acetic acid adsorbed on fluorinated wurtzite ZnO(0001), with 5.6 bridging F per nm², coverage 0.92 per nm², intact / RPBE-D3//r²SCAN+rVV10 (remark: not checked against measurements; the slab has an unscreened polarization field; at best metastable, as a reacted form is lower in r2SCAN+rVV10) / adsorption energy (negative if bound): -1.28 eV
solid CaF2 (Fm-3m), etch reaction CaF2(s) + 2 HCOOH(g) → Ca(HCOO)2(g) + 2 HF(g) / HSE06-D3(BJ)//r²SCAN+rVV10 (remark: only r2SCAN+rVV10 has a lab check's verdict) / total reaction energy per atom removed: 3.68 eV
[Ag(C5H7O2)(OH)]⁻(aq), linear, singlet, ligand bound by 1 C; ligand, in any protonation state: acetylacetonate / ωB97M-V/SMD//B3LYP-D4 with no outer waters / Ag IAO atomic charge: 0.66 e / intrinsic atomic orbital charge on the acetylacetonate ligand: -0.85 e / IAO charge on the hydroxide ligand: -0.81 e / partial charge on the most positive H atom from intrinsic atomic orbital analysis: 0.363 e
zinc-blende InP (F-43m), point defect Tc_In, M_tot = 1 μ_B at q = +1, M_tot = 0 μ_B at q = 0 / HSE06 + one-dimensional multiphonon theory (remark: from an extrapolated curve; other routes probably dominate; depends on where the coupling is taken; such values missed their lab check badly, and real capture can be far faster) / σ_p (direct multiphonon, 300 K, q = 0): 1.5e-20 cm² / σ_p (direct multiphonon, 150 K, q = 0): 2.8e-21 cm² / σ_p (direct multiphonon, 450 K, q = 0): 5.1e-20 cm² / C_p (300 K, direct multiphonon capture, defect charge q = 0 before capture): 2.2e-13 cm³/s / activation energy of the hole capture cross section near 300 K for charge state 0: 0.08 eV
monoclinic ZrO2, Y_Zr-C_O complex, charge +2, spin 1/2, on the O site with 3 Zr at a mean 2.09 Å, about C1 symmetry, nucleus: Y with 6 O at 2.15 to 2.30 Å and 1 C at 2.67 Å, part of the defect, 2.67 Å from the atom with the most spin / PBEsol on HSE06 geometries / spin-up minus spin-down electron count in the atom's Voronoi cell: 0.001 electrons
amorphous GaZnO_x (Ga/Zn = 2/1), O atom (bonded to 2 Ga and 1 Zn; 3.58 Å from the defect) at interstitial H (charge -1; as H on metal; nearest metals Ga at 1.5 Å, Zn at 2.4 Å, Ga at 2.5 Å, Ga at 2.9 Å and Ga at 3.3 Å) / HSE06 on r²SCAN geometries (remark: such values missed their lab check; a learned potential made the glass; usually not the lowest form at this charge) / ¹⁷O quadrupolar coupling constant C_Q: 3.40 MHz
alpha-Al2O3 (R-3c), C on O's site next to Mg on Al's site, charge -1, spin 1, about C1 symmetry, nucleus: O with 3 Al at 1.81 to 1.99 Å and 1 Mg at 2.08 Å, 2.65 Å from the atom with the most spin / HSE / a_iso(¹⁷O): -16.2 MHz / A_dip(¹⁷O) (A∥ = A_iso + 2A_dip): -4.82 MHz / e²qQ/h for ¹⁷O: 2.62 MHz / asymmetry parameter η: 0.74 / spin-up minus spin-down electron count in the atom's Voronoi cell: 0.056 electrons / PAW-sphere s spin population of the atom: 0.004 electrons
Ge vacancy near the HfO2/Ge(001) interface, 0.5 Å into the Ge from interface 1, the upper (001) face of Ge against HfO2, at a site bonded to 2 Ge + 2 O, Fermi level at the VBM of Ge, against Ge / r²SCAN (remark: one site in one model; includes a wider rearrangement of the stack; not converged with the cell's size; not checked against measurements) / formation energy of the -2 charge state: 1.44 eV / formation energy of the -3 charge state: 2.01 eV / formation energy of the -4 charge state: 2.82 eV
ligand-exchange pathway from NiCl2 + Zn(C2H5)2 to Ni(C2H5)Cl + Zn(C2H5)Cl in the gas phase / collision-limit rate theory on r²SCAN-D4//ωB97X-D3(BJ) (remark: not checked against measurements; no saddle was found, and the real rate may be far lower; one step's saddle wasn't found in DFT; needs a change of spin, so may be far slower; the pair may be trapped as a complex) / log10 k (upper bound, k in cm³ molecule⁻¹ s⁻¹, singlet path, high-pressure limit, 100 °C): -9.6 / log10 k (upper bound, k in cm³ molecule⁻¹ s⁻¹, singlet path, high-pressure limit, 200 °C): -9.5 / log10 k (upper bound, k in cm³ molecule⁻¹ s⁻¹, singlet path, high-pressure limit, 300 °C): -9.5 / log10 k (upper bound, k in cm³ molecule⁻¹ s⁻¹, singlet path, high-pressure limit, 400 °C): -9.4
SiI2N(CH3)2* dissociating to N(CH3)2* + SiI2* on Mo/Si-terminated tetragonal MoSi2 (110) / harmonic transition-state theory on optB88-vdW//rev-vdW-DF2 (remark: the same calculation in rev-vdW-DF2 missed its lab check on barriers; the barrier may be far too high, as the path may not begin at the reactant's lowest pose) / log10 of the site-normalized backward rate constant in s⁻¹ at unit coverages, 300 °C: 5.5
ligand-exchange pathway from Sc(C2H5)2Br + Zn(C2H5)2 to Sc(C2H5)3 + Zn(C2H5)Br in the gas phase / collision-limit rate theory on PBE0-D3(BJ)//ωB97X-D3(BJ) (remark: not checked against measurements; no saddle was found, and the real rate may be far lower) / log10 rate constant (upper bound, cm3 molecule-1 s-1, 100 °C, high-P limit): -19.1 / log10 rate constant (upper bound, cm3 molecule-1 s-1, 200 °C, high-P limit): -17.0 / log10 rate constant (upper bound, cm3 molecule-1 s-1, 300 °C, high-P limit): -15.6 / log10 rate constant (upper bound, cm3 molecule-1 s-1, 400 °C, high-P limit): -14.6
SiH2F* → SiHF* + H* on Si-terminated HfSi(210) (b < c < a) / optB88-vdW//rev-vdW-DF2 (remark: the same calculation in rev-vdW-DF2 missed its lab check) / forward barrier E_a,fwd, referenced to the adsorbed reactant: 0.29 eV
Hf(HCl)(NH)Cl adsorbed on the Hf/N termination of HfN(100) / rev-vdW-DF2 / internal Hf-N bond length of the adsorbate: 1.99 Å / internal N-H bond length of the adsorbate: 1.02 Å
O_i near the interfaces of the Hf0.5Zr0.5O2/SiO2/Si(001) stack, 4.6 Å into the amorphous Hf0.5Zr0.5O2 from interface 3, the second interface of SiO2 with Hf0.5Zr0.5O2, bonded to 1 Hf + 2 Zr at charge -2 / HISS (remark: one site in one model; shallow levels aren't counted) / charge state of lowest formation energy over the whole Si band gap: -2 e
interstitial B in amorphous W2C, optimized from starting points in the largest free-volume pockets, avg. over sites / r²SCAN (remark: not checked against measurements; a learned potential made the glass; the glass settled further at some sites) / heat of solution relative to bulk B: -0.17 eV
gaseous AlMe2(NHtBu), name: (tert-butylamido)dimethylaluminium / binary-encounter-Bethe (BEB) theory on Hartree-Fock orbitals with an ωB97M-V threshold (remark: this method missed its lab check) / maximum total ionisation cross section by electron impact: 21.8 Å²